Computed values

PBE gives the (10-10) surface of MoN (space group P63/mmc) (12.3 Å film) a DOS within ~0.2 eV of EF of 0.524 states/eV per atom.
PBE gives the orthorhombic PdNiGe2(100) surface (space group #31) (14.3 Å film) a DOS within ~0.2 eV of EF of 0.423 states/eV per atom.